When diffusion of the pair of substitutional Ag and a vacancy on Al sites along the Σ5 (310)[001] symmetric tilt grain boundary in CsCl-type IrAl is calculated with r2SCAN (remark: not checked against measurements), the activation energy for migration along [001] is 1.26 eV.